{"compound": "CaCu6Al6", "space_group": "Immm", "method": "r2SCAN", "formation energy per atom [eV per atom]": -0.31}
{"compound": "YZnInTe3", "space_group": "Cmcm, orthorhombic", "method": "r2SCAN+rVV10", "formation energy per atom [eV per atom]": -0.92}
{"compound": "C6H8O4Zn", "space_group": "P2/c, monoclinic", "method": "r2SCAN+rVV10", "formation energy per atom [eV per atom]": -0.62}
{"compound": "Co2VTe3", "space_group": "P21/m, monoclinic", "method": "r2SCAN+rVV10", "formation energy per atom [eV per atom]": -0.23}
{"compound": "Na2PbUSe4", "space_group": "P2/m, monoclinic", "method": "r2SCAN+rVV10", "formation energy per atom [eV per atom]": -1.30}
{"compound": "Rb2HgHfI6", "space_group": "R-3, rhombohedral", "method": "r2SCAN+rVV10", "formation energy per atom [eV per atom]": -1.17}
{"compound": "Ba2PtO4", "space_group": "I41/acd, tetragonal", "method": "r2SCAN", "formation energy per atom [eV per atom]": -2.04}
{"compound": "C8H10BaN4O8", "space_group": "P-1, triclinic", "method": "r2SCAN+rVV10", "formation energy per atom [eV per atom]": -0.89}
{"compound": "Ti3Cu5", "space_group": "Fmmm", "method": "r2SCAN", "formation energy per atom [eV per atom]": -0.05}
{"compound": "MgCrN2", "space_group": "Pna21", "method": "r2SCAN", "formation energy per atom [eV per atom]": -0.82}
{"compound": "Ca2TaPt3Ge4", "space_group": "P-4m2, tetragonal", "method": "r2SCAN", "formation energy per atom [eV per atom]": -0.73}
{"compound": "C10H15CaNO9P2", "space_group": "P-1, triclinic", "method": "r2SCAN+rVV10", "formation energy per atom [eV per atom]": -0.87}
{"compound": "Ba5Ga6F2", "space_group": "P-3c1, trigonal", "method": "r2SCAN", "formation energy per atom [eV per atom]": -1.40}
{"compound": "Ca3Sb2Te2S4", "space_group": "R-3m, rhombohedral", "method": "r2SCAN+rVV10", "formation energy per atom [eV per atom]": -1.41}
{"compound": "Ta2Fe3Ge", "space_group": "P63/mmc, hexagonal", "method": "r2SCAN", "formation energy per atom [eV per atom]": -0.24}
{"compound": "MgZr3Ti2", "space_group": "P4/mmm, tetragonal", "method": "r2SCAN", "formation energy per atom [eV per atom]": 0.04}